* TaNI [P3m1, no. 156], two-dimensional (2D) nanosheet, 1-layer: vdW-DF-cx work function φ 3.81 eV
* FeNiB2 (iron nickel boride) [Pmn21, no. 31], (010) surface, slab thickness = 10.2 Å: DFT (PBEsol) (remark: doubtful) work function φ 4.51 eV